DFT results

We ran HSE06 hybrid DFT on Mg3HgZnTe5 (R3m) and found that its V/N is 33.1 Å3/atom.
We ran r2SCAN meta-GGA on NbPd2 (Immm) (biaxially strained by -1.2% in the (001) plane) and found that its V/N is 15.4 Å3/atom.